Simulation summary

Calculations on monoclinic Ta$_2$Zr$_4$SiC$_4$ in C2/m, #12 with v2-sregTM yield a N(E) within ~0.4 eV of E$_F$ of 0.329 states/eV per atom.
Calculations on trigonal Nb$_3$TiSSe$_7$ in P3m1, #156 with DFT-LDA yield a N(E) within ~0.4 eV of E$_F$ of 0.514 states/eV per atom.
With r2SCAN meta-GGA, we obtain for RuCo3Ni in Imm2 a N(E) within ~0.4 eV of E$_F$ of 1.094 states/eV per atom and a highest spin magnetic moment among all atomic sites of 1.957 Bohr magnetons.
With r2SCAN meta-GGA, we obtain for Mg2Ni10As3P in C2 a N(E) within ~0.4 eV of E$_F$ of 0.588 states/eV per atom.
With TM, we obtain for CuClI in P1 (P1 order with 50% unlike pairs) a N(E) within ~0.4 eV of E$_F$ of 0.527 states/eV per atom.
With r2SCAN meta-GGA, we obtain for orthorhombic HgIn$_4$Te$_3$ in Fmmm, #69 a N(E) within ~0.4 eV of E$_F$ of 0.515 states/eV per atom.
With DFT (PBEsol), we obtain for monoclinic CrZr$_5$N$_6$ in C2/m, #12 (remark: not the ground state) a N(E) within ~0.4 eV of E$_F$ of 0.382 states/eV per atom, a spin polarisation near the Fermi level of 10.58 % and a highest spin magnetic moment among all atomic sites of 2.180 Bohr magnetons.
With WC, we obtain for monoclinic AgS in C2/c, #15 a N(E) within ~0.4 eV of E$_F$ of 0.395 states/eV per atom.
Calculations on orthorhombic Nb$_5$TaP$_6$ in Amm2, #38 with r2SCAN meta-GGA yield a N(E) within ~0.4 eV of E$_F$ of 0.287 states/eV per atom.
Calculations on Ga2AlN2As in P63mc with MVS yield a N(E) within ~0.4 eV of E$_F$ of 0.133 states/eV per atom.
Calculations on GaAlIn2Zr4 in Cmmm (-1% biaxial strain in the (001) plane) with optB88-vdW (remark: doubtful: the average over energy may be far from the value at the Fermi level itself, and can even change the other way) yield a N(E) within ~0.4 eV of E$_F$ of 0.679 states/eV per atom.
Calculations on Hf2Zr2TiSe10 in R3m with DFT (PBEsol) yield a N(E) within ~0.4 eV of E$_F$ of 0.458 states/eV per atom.
Calculations on rhombohedral In$_3$B$_4$N$_4$P$_3$ in R3m, #160 with rev-vdW-DF2 yield a N(E) within ~0.4 eV of E$_F$ of 0.145 states/eV per atom.
With DFT (PBEsol), we obtain for orthorhombic Co$_2$SrGeP in Fmm2, #42 (chemically ordered, I4mm) a N(E) within ~0.4 eV of E$_F$ of 0.641 states/eV per atom.
Calculations on orthorhombic U$_4$B$_3$C$_5$ in Pmm2, #25 (+2.4% strain applied along the [100] axis) with r2SCAN meta-GGA yield a N(E) within ~0.4 eV of E$_F$ of 1.174 states/eV per atom, a strain energy per atom of 4.816 meV atom⁻¹ and a longitudinal stress in uniaxial tension (+) or compression (−) of 5.116 GPa.
With HSE06 hybrid DFT, we obtain for rhombohedral B$_2$Al$_5$As$_4$Bi$_3$ in R3m, #160 a N(E) within ~0.4 eV of E$_F$ of 0.069 states/eV per atom.
In experiments on MnAl (τ, P4/mmm), the ordered moment is 1.94 μB (for Mn). With HSE06 hybrid DFT, we obtain for tetragonal manganese aluminum in P4/mmm, #123 (parallel spin alignment) a N(E) within ~0.4 eV of E$_F$ of 0.444 states/eV per atom, a spin polarisation near the Fermi level of -46.27 % and a highest spin magnetic moment among all atomic sites of 3.432 Bohr magnetons.
With r2SCAN+D3(BJ), we obtain for VSn2TaTe7Se in Pm (at 4 GPa) a N(E) within ~0.4 eV of E$_F$ of 0.456 states/eV per atom.
Calculations on trigonal Pt$_4$S$_6$SeTe in P3m1, #156 with rev-vdW-DF2 yield a N(E) within ~0.4 eV of E$_F$ of 0.251 states/eV per atom.
Calculations on hexagonal Sc$_3$C$_2$Ge in P6$_3$/mmc, #194 (-1.5% biaxial strain parallel to (11-20)) with DFT (PBEsol) yield a N(E) within ~0.4 eV of E$_F$ of 0.596 states/eV per atom, a strain energy per atom of 2.925 meV atom⁻¹ and an average in-plane normal stress (+ tensile, − compressive) of -2.361 GPa.
With HSE03, we obtain for monoclinic Bi$_2$Sc$_6$SbS$_3$ in C2/m, #12 a N(E) within ~0.4 eV of E$_F$ of 0.410 states/eV per atom.
Calculations on tetragonal Co$_4$FeRe$_3$ in I4/mmm, #139 with PBEsol+SOC (remark: doubtful) yield a N(E) within ~0.4 eV of E$_F$ of 1.031 states/eV per atom, a highest spin magnetic moment among all atomic sites of 1.915 Bohr magnetons and a largest single-atom μ$_{orb}$ (magnitude) of 0.093 Bohr magnetons.
With r2SCAN meta-GGA, we obtain for monoclinic Co$_8$BC$_3$ in C2/m, #12 (ferromagnetic) a N(E) within ~0.4 eV of E$_F$ of 0.754 states/eV per atom, a spin polarisation near the Fermi level of -53.79 % and a highest spin magnetic moment among all atomic sites of 0.858 Bohr magnetons.
Calculations on orthorhombic NiCo$_{10}$Fe in Pmm2, #25 with DFT (PBEsol) yield a N(E) within ~0.4 eV of E$_F$ of 1.042 states/eV per atom, a spin polarisation near the Fermi level of -43.50 %, an arithmetic mean of the Voigt and Reuss shear moduli of 109.9 GPa, a Young's modulus (Voigt–Reuss–Hill average) of 285.4 GPa, a highest spin magnetic moment among all atomic sites of 2.436 Bohr magnetons and a VRH Poisson's ratio of 0.299.